{"compound": "Ni5In3", "space_group": "Cmmm", "method": "r²SCAN", "average volume per atom [Å3/atom]": 13.9}
{"compound": "4H-Ge", "space_group": "P63/mmc", "system": "Ir substituting for Ge (site 2 of 2), 1 in 32", "method": "GGA-PBEsol", "remark": "doubtful", "total spin moment m_s of the cell [μB]": 0.284, "maximum atom-resolved spin moment [μB]": 0.046}
{"compound": "BaIrGa6", "space_group": "P4/mmm", "system": "point defect Ga_{Ir}×, 32-atom supercell", "method": "vdW-DF-C09", "DOS within ~0.4 eV of E_F [states/eV per atom]": 0.344}
{"compound": "Sc5SbTe4", "space_group": "I4/m", "method": "PET-OMat-S (machine-learned potential)", "K_0 [GPa]": 61}